DFT results

Mg3STe2 (space group Imm2, orthorhombic)
functional: EV93
hole mass (harmonic mean over directions): 0.745 m_e

ordered Hg0.25Zn0.75S0.5Se0.5 (space group R3m, rhombohedral)
functional: MACE-MPA-0 (machine-learned potential)
elastic constant C44: 17.13 GPa
Poisson's ratio (Hill average): 0.328
longitudinal speed of sound in a polycrystal: 3.861 km/s
transverse speed of sound in a polycrystal: 1.952 km/s
elastic Debye temperature: 227.8 K

Fe4Ni2GaPb (space group P-4m2, tetragonal)
functional: PBEsol
net magnetic moment: 1.2 μB per atom

ordered Sn0.5Si0.5O2 (space group Cmmm, orthorhombic)
functional: MACE-MPA-0 (machine-learned potential)
shear modulus (Hill average): 129.7 GPa
Young's modulus (Hill average): 326.8 GPa
Poisson's ratio (Hill average): 0.260
longitudinal speed of sound in a polycrystal: 8.365 km/s
transverse speed of sound in a polycrystal: 4.765 km/s
elastic Debye temperature: 726.8 K

NbSnPtTe6 (space group R3), +1% biaxial strain in the (0001) plane
functional: v2-sregTM
remark: doubtful
density of states within about 0.2 eV of the Fermi level: 0.463 states/eV per atom

Ga4Al3As7 (space group R3, rhombohedral), at 2 GPa
functional: HSE06
mean electron effective mass: 0.33 electron masses

B27 titanium monosilicide, strained +2.4% in shear between [001] and [100]
functional: LDA
density of states within about 0.2 eV of the Fermi level: 0.322 states/eV per atom

Mg2Cd3InCu2 (space group C222, orthorhombic)
functional: HSE06
remark: doubtful: it includes the strain energy of another functional's geometry
formation energy: 0.0 eV per atom

1T-tantalum(IV) sulfide (space group P-3m1, trigonal), -0.75% uniaxial strain parallel to [11-20]
functional: LDA
density of states within about 0.2 eV of the Fermi level: 0.474 states/eV per atom
mean Fermi velocity: 5.568 10⁵ m/s

Sr2ZrPtO6 (space group I4/m)
functional: N12
formation energy: -2.4 eV per atom

Sc4Se3Te3 (space group R-3m)
functional: mTASK
hole mass (harmonic mean over directions): 0.397 m_e

Ba2PbTe3 (space group P-3m1, trigonal), +1% isotropic strain within the (0001) plane
functional: PBEsol
mean electron effective mass: 0.24 electron masses